[r²SCAN+rVV10] H-terminated In0.5Ga0.5P(001)-(2×2), reaction GaCH3(g) + H* → GaH(CH3)* (insertion in a surface bond) at a surface P atom, one H on each dimer, 1.28 nm² cell (remark: one random arrangement of the alloy): d(Ga–P) at the TS (bond formed) = 3.18 Å, d(Ga–H) at the TS (bond formed) = 1.73 Å, d(P–H) at the TS (bond cleaved) = 1.75 Å, lower-bound estimate of the transition structure's imaginary frequency = 511 cm^-1